crystal  case  functional  remark  result
Si(100)-(2×1), with one H on each dimer atom  etch step (*Si)2(*SiH)SiH + H2O(g) → (*Si)2SiH(OH) + *SiH2 (H2O breaking the Si-Si dimer bond), 1.18 nm² cell  ωB97M-V//r2SCAN+rVV10 with a CCSD(T) cluster correction  not checked against measurements  adsorption energy before reaction (negative if bound) -0.25 eV; energy of reaction, separated reactants to product -0.79 eV
silanol-terminated SiO2(101) in the α-cristobalite structure, αOH = 4.9 OH/nm² (single silanols only)  reaction O-WF5* + Si2H6 → O-WHF4* + SiH2(SiH3)F (ligand swap with a co-reactant; following O-H* + WF6 → O-WF5* + HF; the grafted W is bonded to one O of the surface), in-plane supercell area 1.63 nm²  r2SCAN+rVV10  not checked against measurements  adsorption energy before reaction (negative if bound) -0.38 eV; overall reaction energy, from separated reactants to separated products 0.53 eV; energy change from the separated reactants to the separated products, at the energetically preferred site found 0.46 eV; energy change from separated reactants to products still adsorbed on the surface 0.09 eV; desorption energy of the gaseous product 0.44 eV
Si0.5Ge0.5(100)-(2×1) surface, each dimer atom capped by one H  etch step (*Ge)(*GeH)(*Si)SiH + H2O(g) → (*Ge)(*Si)SiH(OH) + *GeH2 (H2O breaking the Si-Ge dimer bond), 1.22 nm² cell, Si site starting with bonds of 1.49 Å to H, 2.36 Å to another Si, and 2.40 and 2.45 Å to Ge  rev-vdW-DF2//r2SCAN+rVV10  not checked against measurements; one random arrangement of the alloy  adsorption energy before reaction (negative if bound) -0.14 eV; energy of reaction, separated reactants to product -0.63 eV; ΔE (separated reactants → product, best site) -0.70 eV